Computed values

ordered Al0.5Ga0.5N [P3m1], neutral vacancy on the gallium sublattice (site 1 of 2), 32-atom cell, from the pure elements / LDA (remark: doubtful: it includes the strain energy of another functional's geometry) / defect formation enthalpy ΔH_f 7.74 eV
SnPbGe2Se4 [Pm], neutral Pb vacancy, 32-atom cell, from the pure elements / rVV10 / defect formation enthalpy ΔH_f 2.22 eV
Mg6S2Se3Te [P3m1], neutral vacancy on the selenium sublattice (site 3 of 3), 48-atom cell, from the pure elements / r2SCAN / defect formation enthalpy ΔH_f 4.66 eV
ordered In0.5Ga0.5S [P-3m1], neutral indium interstitial, under +0.75% of biaxial strain in the (0001) plane, 32-atom cell, from the pure elements / PBE+D4 (remark: doubtful: it includes the strain energy of another functional's geometry) / defect formation enthalpy ΔH_f 1.59 eV
ordered Sn0.5Si0.5O2 [P21], neutral oxygen interstitial, 24-atom cell, from the pure elements / SevenNet-0 (machine-learned potential) / defect formation enthalpy ΔH_f 1.47 eV
ordered Zr0.5Ti0.5N [P4/mmm], neutral vacancy on the zirconium sublattice, 32-atom cell, from the pure elements / PBE (remark: doubtful: it includes the strain energy of another functional's geometry) / defect formation enthalpy ΔH_f 3.37 eV
BiSb3Se2Te4 [P1], neutral vacancy on the antimony sublattice (site 2 of 3), 30-atom cell, from the pure elements / PET-MAD-S 1.6+D3(BJ) (machine-learned potential) / defect formation enthalpy ΔH_f 1.61 eV
beta-tin Si [I41/amd], neutral silicon interstitial, 32-atom cell, from the pure elements / PBE (remark: doubtful: it includes the strain energy of another functional's geometry) / defect formation enthalpy ΔH_f 2.05 eV
Hf3InN4 [Pm-3m], neutral vacancy on the nitrogen sublattice (next to 6 Hf), 32-atom cell, from the pure elements / PET-OMat-S (machine-learned potential) / defect formation enthalpy ΔH_f 3.69 eV
Cu2GaScO4 [P-3m1], neutral vacancy on the oxygen sublattice (next to 1 Cu), 32-atom cell, from the pure elements / MACE-MPA-0 (machine-learned potential) / defect formation enthalpy ΔH_f 5.71 eV
C15 ScNi2, neutral nitrogen interstitial, 24-atom cell, Ni-rich / LDA (remark: doubtful: it includes the strain energy of another functional's geometry) / defect formation enthalpy ΔH_f -1.15 eV
ordered In0.5Al0.5P0.5Sb0.5 [P3m1], neutral vacancy on the aluminum sublattice, 36-atom cell, from the pure elements / PBEsol (remark: doubtful) / defect formation enthalpy ΔH_f 2.38 eV
Bi2Te2Se, neutral Bi-on-Se antisite in a sheet, 35-atom cell, from the pure elements / SevenNet-l3i5 (machine-learned potential) / defect formation enthalpy ΔH_f 1.47 eV
LaAuAl3 [I4mm], neutral vacancy on the lanthanum sublattice, 25-atom cell, from the pure elements / PBE / defect formation enthalpy ΔH_f 4.08 eV
InAlAsSb [R3m], neutral Al vacancy, 28-atom cell, from the pure elements / AM05 (remark: doubtful: it includes the strain energy of another functional's geometry) / defect formation enthalpy ΔH_f 1.01 eV
Sc3In3GaN7 [Cm], neutral In vacancy (site 1 of 3), 42-atom cell, from the pure elements / SevenNet-0 (machine-learned potential) / defect formation enthalpy ΔH_f 1.24 eV